diamond cubic Si (Fd-3m), substitutional Te paired with substitutional B (TeSi–BSi) by r²SCAN -> (+/0) charge transition level above the VBM 0.70 eV
gallium selenide GaSe2 (P1), As substitutional on Se (AsSe), site 1a at 0.5 0.89 0.24 by r2SCAN+rVV10 with HSE06 band edges -> (0/-) charge transition level above the VBM 0.15 eV, (0/-) charge transition level below the CBM 1.45 eV
barium lanthanum zinc sulfide BaLa2ZnS5 (I4/mcm), Mg substitutional on La (MgLa) by HSE -> (+/-) charge transition level above the VBM 0.70 eV, (+/-) charge transition level below the CBM 1.63 eV
magnesium phosphide MgP4 (P21/c), P vacancy defect (VP), site 4e at 0.4 0.61 0.1 by r2SCAN with HSE06 band edges -> (+/0) charge transition level above the VBM 0.63 eV, (+/0) charge transition level below the CBM 0.58 eV, (0/-) charge transition level above the VBM 0.88 eV, (0/-) charge transition level below the CBM 0.33 eV
BaTeO3 (P21/m), F on O's site, site 2e at 0.85 0.25 0.89 by r2SCAN with HSE06 band edges -> (+/-) charge transition level above the VBM 2.89 eV, (+/-) charge transition level below the CBM 1.00 eV
orthorhombic ScLaO3 (Pnma), Sc vacancy defect (VSc) by HSE -> (3+/+) charge transition level above the VBM 0.80 eV, (3+/+) charge transition level below the CBM 5.05 eV, (+/3-) charge transition level above the VBM 1.33 eV, (+/3-) charge transition level below the CBM 4.52 eV
ordered Cd0.5Zn0.5GeP2 (I-4), Zn vacancy defect (VZn) by r2SCAN with HSE06 band edges (remark: further charges may be stable) -> (2+/+) charge transition level above the VBM 0.27 eV, (2+/+) charge transition level below the CBM 1.58 eV, (+/0) charge transition level above the VBM 0.45 eV, (+/0) charge transition level below the CBM 1.40 eV, (0/2-) charge transition level above the VBM 0.49 eV, (0/2-) charge transition level below the CBM 1.35 eV
niobium selenide Nb2Se9 (P-1), Se vacancy defect (VSe), site 2i at 0.23 0.43 0.09 by DD-RSH-CAM (remark: further charges may be stable; From another starting structure this defect rearranged the whole cell, so a lower form exists, its energies are upper limits, and its levels may be wrong) -> (2+/+) charge transition level above the VBM 0.04 eV, (2+/+) charge transition level below the CBM 1.61 eV, (+/0) charge transition level above the VBM 0.53 eV, (+/0) charge transition level below the CBM 1.12 eV, (0/2-) charge transition level above the VBM 1.32 eV, (0/2-) charge transition level below the CBM 0.33 eV
Sr3GeO (Pnma), Ge on O's site by HSE -> (+/0) charge transition level above the VBM 0.43 eV, (+/0) charge transition level below the CBM 0.31 eV, (0/-) charge transition level above the VBM 0.46 eV, (0/-) charge transition level below the CBM 0.27 eV, (-/2-) charge transition level above the VBM 0.71 eV, (-/2-) charge transition level below the CBM 0.02 eV
wurtzite ZnO (P63mc), P substitutional on O (PO) by r2SCAN with HSE06 band edges -> (0/-) charge transition level above the VBM 1.86 eV, (0/-) charge transition level below the CBM 0.67 eV [experiment: ZnO (P63mc): defect level above the valence band 130 meV (for P, acceptor, O site), defect level above the valence band 127 meV (for P, acceptor, photoluminescence)]
Ga2TeS2 (Cc), F substitutional on S (FS), site 4a at 0.19 0.09 0.61 by r2SCAN+rVV10 with HSE06 band edges -> (+/-) charge transition level above the VBM 1.56 eV, (+/-) charge transition level below the CBM 0.96 eV
wurtzite-derived Mg2SbN3, Sb vacancy defect (VSb) by HSE -> (3+/2+) charge transition level above the VBM 0.48 eV, (3+/2+) charge transition level below the CBM 2.22 eV, (2+/+) charge transition level above the VBM 0.79 eV, (2+/+) charge transition level below the CBM 1.91 eV, (+/-) charge transition level above the VBM 2.28 eV, (+/-) charge transition level below the CBM 0.42 eV
wurtzite GaN (P63mc), Mg substitutional on Ga (MgGa) by DD-RSH-CAM -> (0/-) charge transition level above the VBM 0.76 eV, (0/-) charge transition level below the CBM 2.87 eV [experiment: GaN (P63mc): defect level above the valence band 170 meV (for Mg, acceptor, approximate), defect level below the conduction band 0.355 eV (for Mg, trap from generic Mg-related defect, not the shallow acceptor)]
ferroelectric orthorhombic HfO2, Mg substitutional on Hf paired with a F substitutional on O (MgHf–FO) by HSE (remark: the host may rearrange around F_O–Mg_Hf(+2); a lower state of F_O–Mg_Hf(+2) may be missing; the host may rearrange around F_O–Mg_Hf(+1)) -> (2+/+) charge transition level above the VBM 0.52 eV, (2+/+) charge transition level below the CBM 5.56 eV
rock-salt MgO, Ga substitutional on Mg (GaMg) by DD-RSH-CAM (remark: further charges may be stable) -> (+/-) charge transition level above the VBM 7.25 eV, (+/-) charge transition level below the CBM 1.32 eV
HfS2 (R-3m), P on S's site, site 6c at 0 0 0.38 by DD-RSH-CAM (remark: further charges may be stable) -> (3+/-) charge transition level above the VBM 1.03 eV, (3+/-) charge transition level below the CBM 1.02 eV
Ga2SiS (I-42d), Si-on-Ga antisite (SiGa) by DD-RSH-CAM -> (+/-) charge transition level above the VBM 1.70 eV, (+/-) charge transition level below the CBM 0.43 eV
LaCO (C2/m), N on O's site by r2SCAN with HSE06 band edges -> (3+/-) charge transition level above the VBM 2.42 eV, (3+/-) charge transition level below the CBM 2.00 eV
Rb2SbB3O8 (P21/c), Si substitutional on Sb (SiSb) by HSE (remark: further charges may be stable) -> (0/-) charge transition level above the VBM 1.90 eV, (0/-) charge transition level below the CBM 3.77 eV
SrSiO3 (P-1), O interstitial (O_i) by HSE -> (+/0) charge transition level above the VBM 0.70 eV, (+/0) charge transition level below the CBM 5.49 eV, (0/-) charge transition level above the VBM 2.95 eV, (0/-) charge transition level below the CBM 3.24 eV, (-/2-) charge transition level above the VBM 3.10 eV, (-/2-) charge transition level below the CBM 3.09 eV
barium tin fluoride BaSnF6 (R-3), H interstitial defect (H_i) by DD-RSH-CAM -> (+/-) charge transition level above the VBM 8.99 eV, (+/-) charge transition level below the CBM 2.80 eV
ScLi2IO6 (R3), Cr substitutional on Sc (CrSc) by HSE (remark: further charges may be stable) -> (3+/+) charge transition level above the VBM 0.62 eV, (3+/+) charge transition level below the CBM 4.04 eV, (+/0) charge transition level above the VBM 1.13 eV, (+/0) charge transition level below the CBM 3.53 eV, (0/3-) charge transition level above the VBM 4.21 eV, (0/3-) charge transition level below the CBM 0.46 eV
Nb2O5 (P1), O vacancy, site 1a at 0.86 0.31 0.41 by HSE (remark: further charges may be stable) -> (2+/+) charge transition level above the VBM 2.51 eV, (2+/+) charge transition level below the CBM 0.54 eV
2H-ZnSe, Se-on-Zn antisite (SeZn) by HSE -> (-/2-) charge transition level above the VBM 1.90 eV, (-/2-) charge transition level below the CBM 0.56 eV
rubidium hafnium fluoride RbHfF5 (Cmce), F interstitial (F_i) by r2SCAN with HSE06 band edges -> (+/0) charge transition level above the VBM 1.12 eV, (+/0) charge transition level below the CBM 7.99 eV, (0/-) charge transition level above the VBM 2.72 eV, (0/-) charge transition level below the CBM 6.39 eV
Mg5CdO6 (C2/m), Al on Mg's site, site 2a at 0 0 0 by r2SCAN with HSE06 band edges -> (+/0) charge transition level above the VBM 4.53 eV, (+/0) charge transition level below the CBM 0.03 eV
magnesium zinc oxide Mg2ZnO3 (P-3m1), Al substitutional on Mg (AlMg) by r2SCAN with HSE06 band edges -> (+/0) charge transition level above the VBM 4.94 eV, (+/0) charge transition level below the CBM 0.02 eV
thallium tantalum sulfide TlTaS3 (Pnma), S-on-Tl antisite (STl) by r2SCAN with HSE06 band edges (remark: further charges may be stable) -> (3+/2+) charge transition level above the VBM 0.32 eV, (3+/2+) charge transition level below the CBM 0.77 eV, (2+/+) charge transition level above the VBM 0.42 eV, (2+/+) charge transition level below the CBM 0.67 eV
potassium silver sulfide K2Ag4S3 (C2/m), Ag interstitial (Ag_i) by r2SCAN with HSE06 band edges -> (+/0) charge transition level above the VBM 0.86 eV, (+/0) charge transition level below the CBM 0.02 eV
ErBi2O4Cl (P4/mmm), Cl on O's site by HSE (remark: 4f levels left out) -> (+/0) charge transition level above the VBM 2.45 eV, (+/0) charge transition level below the CBM 0.00 eV
K2TeI6 (P21/c), Sr substitutional on K (SrK) by r2SCAN+rVV10 with HSE06 band edges (remark: further charges may be stable) -> (+/0) charge transition level above the VBM 1.39 eV, (+/0) charge transition level below the CBM 0.78 eV
B1 PbTe, I substitutional on Te (ITe) by r2SCAN+rVV10 with HSE06 band edges (remark: further charges may be stable) -> (+/0) charge transition level above the VBM 1.15 eV, (+/0) charge transition level below the CBM 0.00 eV